reaction in which H2SO5 in water oxidizes the germanium–silicon bond of the SiGe model cluster Ge(OH)3-SiH3, stepwise oxidation mechanism, with 3 additional explicit waters, etchant as a preformed complex at 1 M; ωB97M-V/C-PCM//B3LYP-D4 (remark: this method missed its lab check; the change with temperature is unreliable; ωB97M-V's barriers for Ge and SiGe are far above those from measured etch rates); base-10 logarithm of the per-bond Eyring rate in s⁻¹ at 80 °C and a pre-associated etchant concentration of 1 mol L⁻¹ 0.1; base-10 logarithm of the per-bond Eyring rate in s⁻¹ at 130 °C and a pre-associated etchant concentration of 1 mol L⁻¹ 0.4
splitting of the silicon model compound Si(SiH3)(OH)2-SiH3 at the Si-Si bond by HF in water, microsolvated by 4 extra waters, 1 mol/L etchant, associative route; r2SCAN-D4/SMD//B3LYP-D4 (remark: this method missed its lab check; the change with temperature is unreliable); log10(k_Eyring/s⁻¹) per bond at 80 °C with 1 mol/L etchant 1.4
the aqueous cleavage of the Si-Ge bond of SiH2(GeH3)-GeH3 (a cluster model of SiGe) by OH⁻, no further explicit waters, etchant at 1 mol/L, associative path; ωB97M-V/C-PCM//B3LYP-D4 (remark: this method missed its lab check; the change with temperature is unreliable; with so few waters the barrier may be far off; ωB97M-V's barriers for Ge and SiGe are far above those from measured etch rates); log10(k_Eyring/s⁻¹) per bond at 80 °C with 1 mol/L etchant 8.6
Si–O bond-breaking reaction of HF with the titanium silicate cluster SiF3-OTi(OH)3 in water, microsolvated by 3 extra waters, 1 mol/L etchant, associative route; PBE0-D3(BJ)/SMD//B3LYP-D4 (remark: this method missed its lab check; the change with temperature is unreliable; the metal has fewer neighbors than in many solids, so may react far more easily than its film; the metal may hold too few waters; forms with a further bridge, which can be much lower, were left out); log10(k_Eyring/s⁻¹) per bond at 80 °C with 1 mol/L etchant 5.3
Hf-O bond breaking by acid hydrolysis (H3O⁺, aqueous) in the Hf(OH)F2-OHf(OH)3 cluster model of HfO2, explicit solvation by 3 extra waters, 1 molar etchant, hydrolytic mechanism; ωB97M-V/C-PCM//B3LYP-D4 (remark: this method missed its lab check; the change with temperature is unreliable; the metal has fewer neighbors than in many solids, so may react far more easily than its film; the metal may hold too few waters; ωB97M-V's barriers on metals are below measured ones; forms with a further bridge, which can be much lower, were left out); log10(k_Eyring/s⁻¹) per bond at 80 °C with 1 mol/L etchant 1.9; log10(k_Eyring/s⁻¹) per bond at 160 °C with 1 mol/L etchant 3.8
Si-H oxidation in Si(SiH3)F2-H by H2O2 with F⁻ in water (Si cluster model), stepwise oxidation mechanism, with 3 additional explicit waters, etchant as a preformed complex at 1 M; DLPNO-CCSD(T)/CBS//B3LYP-D4 plus ωB97M-V/SMD solvation (remark: this method missed its lab check; the change with temperature is unreliable); base-10 logarithm of the per-bond Eyring rate in s⁻¹ at 80 °C and a pre-associated etchant concentration of 1 mol L⁻¹ 2.3
aqueous reaction of the H2PO4⁻ ion with Si(OH)3-OB(OH)2 (a model cluster for borosilicate glass) that breaks the Si–O bond, microsolvated by 3 extra waters, 1 mol/L etchant, associative route; ωB97M-V/C-PCM//B3LYP-D4 (remark: this method missed its lab check; the change with temperature is unreliable); log10(k_Eyring/s⁻¹) per bond at 80 °C with 1 mol/L etchant 4.6; log10(k_Eyring/s⁻¹) per bond at 160 °C with 1 mol/L etchant 4.1
H3PO4-aided aqueous hydrolysis of Si-O in Si(CH2CH2CF3)(OH)2-OSiH3, a cluster model of a low-κ film or a silane monolayer, microsolvated by 3 extra waters, 1 mol/L etchant, associative route; LC-ωPBE-D3(BJ)/SMD//B3LYP-D4 (remark: this method missed its lab check; the change with temperature is unreliable); log10(k_Eyring/s⁻¹) per bond at 80 °C with 1 mol/L etchant -3.2; log10(k_Eyring/s⁻¹) per bond at 160 °C with 1 mol/L etchant -2.6
acid-hydrolytic rupture of the Si–N linkage of Si(NH2)3-NH2 (a molecular model of silicon nitride) by H3O⁺ in aqueous media, 1 further explicit water, etchant at 1 mol/L, associative path; LC-ωPBE-D3(BJ)/SMD//B3LYP-D4 (remark: this method missed its lab check; the change with temperature is unreliable; with so few waters the barrier may be far off; ωB97M-V's Si-N barriers are far below those from measured etch rates); log10(k_Eyring/s⁻¹) per bond at 80 °C with 1 mol/L etchant 7.4; log10(k_Eyring/s⁻¹) per bond at 160 °C with 1 mol/L etchant 8.7
H3PO4 etching of the Sn-O bond of the Sn(OH)3-OIn(OH)2(H2O) cluster (model of an In, Ga, Zn or Sn oxide, e.g. IGZO or ITO) in water, 3 extra explicit H2O, [etchant] = 1 M, incoming ligand coordinates to the metal first; PBE0-D3(BJ)/SMD//B3LYP-D4 (remark: this method missed its lab check; the change with temperature is unreliable; the metal has fewer neighbors than in many solids, so may react far more easily than its film; the metal may hold too few waters; ωB97M-V's barriers on metals are below measured ones; forms with a further bridge, which can be much lower, were left out); log10(k_Eyring/s⁻¹) per bond at 80 °C with 1 mol/L etchant 3.8
HF-mediated Si–Ge bond scission in the SiGe model cluster Si(OH)F2-GeH3 in water, microsolvated by 3 extra waters, 1 mol/L etchant, associative route; r2SCAN-D4/SMD//B3LYP-D4 (remark: this method missed its lab check; the change with temperature is unreliable; ωB97M-V's barriers for Ge and SiGe are far above those from measured etch rates); log10(k_Eyring/s⁻¹) per bond at 80 °C with 1 mol/L etchant 1.9
aqueous-phase germanium–silicon bond oxidation of Ge(OSiH3)(SiH3)2-SiH3 (a model cluster for SiGe covered by its native oxide) with H2O2 as the oxidant, microsolvated by 3 additional H2O, c(etchant) = 1 mol/L, oxidation in multiple steps; ωB97M-V/SMD//B3LYP-D4 (remark: this method missed its lab check; the change with temperature is unreliable; ωB97M-V's barriers for Ge and SiGe are far above those from measured etch rates); log10(k_Eyring/s⁻¹) per bond at 80 °C with 1 mol/L etchant -3.2
aqueous cleavage of the Si-Si bond of Si(OH)3-SiH2PH2 (a cluster model of phosphorus-doped silicon) by water, microsolvated by 3 additional waters, in pure water, associative channel; r2SCAN-D4/SMD//B3LYP-D4 (remark: this method missed its lab check; the change with temperature is unreliable); base-10 logarithm of the per-bond Eyring rate (s⁻¹) in neat water at 80 °C -1.6; base-10 logarithm of the per-bond Eyring rate (s⁻¹) in neat water at 160 °C -0.6
reaction GeH2(GeH3)-GeH3 + OH⁻ (Ge-Ge cleavage, aqueous, Ge cluster model), no further explicit waters, etchant at 1 mol/L, associative path; r2SCAN-D4/SMD//B3LYP-D4 (remark: this method missed its lab check; the change with temperature is unreliable; with so few waters the barrier may be far off; ωB97M-V's barriers for Ge and SiGe are far above those from measured etch rates); log10(k_Eyring/s⁻¹) per bond at 80 °C with 1 mol/L etchant 3.6
Si–O bond-breaking step in the wet etching of SiO2 (modeled by the Si(OSiH3)2(OH)-OH cluster) by aqueous HO2⁻ with retention of the etchant's O–O bond, microsolvated by 3 extra waters, 1 mol/L etchant, associative route; PBE0-D3(BJ)/SMD//B3LYP-D4 (remark: this method missed its lab check; the change with temperature is unreliable); log10(k_Eyring/s⁻¹) per bond at 80 °C with 1 mol/L etchant 1.7
the aqueous cleavage of the Ga-O bond of Ga(OH)2(H2O)-OIn(OH)2(H2O) (a cluster model of an oxide of In, Ga, Zn or Sn, such as IGZO or ITO) by HF with H3O⁺, 3 further explicit waters, etchant at 1 mol/L, its parts already together, a path on which the metal first binds the new group; r2SCAN-D4/SMD//B3LYP-D4 (remark: this method missed its lab check; the change with temperature is unreliable; the metal has fewer neighbors than in many solids, so may react far more easily than its film; the metal may hold too few waters; ωB97M-V's barriers on metals are below measured ones; forms with a further bridge, which can be much lower, were left out); base-10 logarithm of the per-bond Eyring rate in s⁻¹ at 80 °C and a pre-associated etchant concentration of 1 mol L⁻¹ 8.3